DFT results

Within r²SCAN with the gap of HSE06, with independent particles, LaAuO3 (space group C2/m) is found to have a highest principal refractive index n_max (λ → ∞) of 2.30 and an effective single-oscillator energy of 7.5 eV. K2Ti(AsO4)2 (space group P-3) was studied in r²SCAN with the gap of HSE06, with independent particles, where its highest principal refractive index n_max (λ → ∞) equals 1.72 and its effective single-oscillator energy equals 9.0 eV. K2CdGeTe4 (space group I-42m) was studied in r²SCAN+rVV10 with the gap of HSE06, with independent particles, where its highest principal refractive index n_max (λ → ∞) equals 2.88 and its effective single-oscillator energy equals 4.0 eV. Within r²SCAN with the gap of HSE06, with independent particles, Na4Sr2TiAs4 (space group Cc) is found to have a highest principal refractive index n_max (λ → ∞) of 2.65 and an effective single-oscillator energy of 3.8 eV. YTiNbO6 (space group P2_1/c) was studied in r²SCAN with the gap of HSE06, with independent particles, where its highest principal refractive index n_max (λ → ∞) equals 2.22 and its effective single-oscillator energy equals 8.4 eV. Within r²SCAN with the gap of HSE06, with independent particles, K2Ca2Ge2O7 (space group P-31m) is found to have a highest principal refractive index n_max (λ → ∞) of 1.72 and an effective single-oscillator energy of 11.2 eV. gamma-Ag2WO4 was studied in r²SCAN with the gap of HSE06, with independent particles, where its highest principal refractive index n_max (λ → ∞) equals 2.03 and its effective single-oscillator energy equals 8.8 eV. Ba2Ta2O7 (space group Cmcm) was studied in r²SCAN with the gap of HSE06, with independent particles, where its highest principal refractive index n_max (λ → ∞) equals 2.08 and its effective single-oscillator energy equals 8.9 eV.